Task: estimate the r2SCAN+D4+SOC result for RbMgH₂F (space group P4/mmm, No. 123) (+0.75% strain applied along the [110] axis).
Answer: calculated Eg 3.39 eV